TlInSiF6 (space group P3m1) by DFT-r2SCAN -> average QTAIM atomic volume of Tl 27.7 Å^3, average QTAIM atomic volume of In 26.3 Å^3, average QTAIM atomic volume of Si 2.3 Å^3, average QTAIM atomic volume of F 13.9 Å^3